Computed values

We ran r²SCAN+rVV10 on I-Cu₂WSe₄ and found that its crystal density is 6.33 g/cm^3, its energy relative to competing phases is 6 meV atom⁻¹ and its crystal binding energy relative to isolated atoms is 4.29 eV per atom.
We ran HSE06 on Cu2 Se1 Si1 Te2 (Cmc2₁, #36) and found that its calculated VBM–CBM gap is 1.1 eV.
We ran r2SCAN on As3 Ga5 Te3 (Pmm2, #25) and found that its MFP below which phonons contribute 50% of κ_lat at room temperature (r²SCAN, BTE) is 44.8 nm and its four-phonon scattering rate of heat-carrying phonons normalized to their total rate at room temperature (Boltzmann equation, r2SCAN functional) is 13.0 %.
We ran r2SCAN on SrCu3As2 (C2/m) and found that its atomic volume is 18 Å³/atom.
We ran r2SCAN on Er1 Mn1 Ni4 (F4̄3m, #216) and found that its median-to-maximum ratio of the plasma frequencies along the three principal axes is 1, its solar absorption efficiency of a flat surface is 35 %, its T_vis (daylight, 10 nm thick film) is 24 %, its plasmonic quality factor −ε1/ε2 at 800 nm is 0.162, its reflectivity at 800 nm is 66 % and its polarization-dependent reflectance difference (800 nm) is 0 points.
When Fe2 Ga3 (P3̄m1, #164) is calculated with Meep, on r²SCAN, the wire grid polarizer contrast ratio at 365 nm is 30.3 dB and the pass-axis transmittance of the wire grid at 365 nm is 65 %.
When the (011) surface of LiMgVO4 (Cmcm) is calculated with LDA, the E_surf is 0.9 J/m^2.
We ran r²SCAN+rVV10 on S1 Se1 Zr1 (P3m1, #156) and found that its Eb (indirect exciton, incl. ionic screening) is 0.0108 eV, its binding energy of the lowest excitonic state corrected for screening by lattice polarisation is 0.0108 eV, its radius of the lowest-energy exciton including ionic screening is 25.1 Å, its ionic-screening reduction in Eb relative to its value with electronic screening only (lowest exciton, direct or indirect) is 78 % and its phonon energy ħω below which 90% of the lattice screening arises is 40 meV.